{"formula": "amorphous InGaZnO4 (cooled at 270 K/ps)", "case": "O atom (bonded to 1 In, 2 Ga and 1 Zn; 3.79 Å from the defect) at an O vacancy (charge +2; the missing O was bonded to 2 In and 1 Ga; nearest metals Ga at 2.1 Å, In at 2.4 Å, In at 2.8 Å, Ga at 3.5 Å and In at 3.8 Å)", "xc": "r2SCAN", "remark": "not checked against measurements; a learned potential made the glass; includes a lasting rearrangement of the glass; without the cell's charged background, about 0.2 eV higher per unit of positive charge; with the core hole its sign may differ", "O 1s binding energy shift without final-state effects, relative to the O average in the defect-free film [eV]": 0.10, "initial-state contribution to the O 1s binding energy shift, referenced to the same atom with no defect present [eV]": -0.08}